First-principles data

compound  system  functional  remark  initial-state O 1s core-level shift (CLS) from the mean O binding energy in the defect-free film [eV]  initial-state ΔBE(O 1s) vs. the same atom without the defect [eV]
amorphous InGaZnO4 (cooled at 3 K/ps)  O atom (bonded to 1 In and 2 Ga; 2.71 Å from the defect) at interstitial H (charge -1; as a hydroxyl; nearest metals Ga at 2.2 Å, In at 2.5 Å, Zn at 2.6 Å, Ga at 2.7 Å and Ga at 2.8 Å)  r2SCAN  not checked against measurements; a learned potential made the glass; it may ionize in a larger cell; metals trap two of the electrons, and in HSE06 such forms are almost never as stable as charge +1; includes a lasting rearrangement of the glass; without the cell's charged background, about 0.2 eV higher per unit of positive charge; with the core hole its sign may differ  0.38  0.10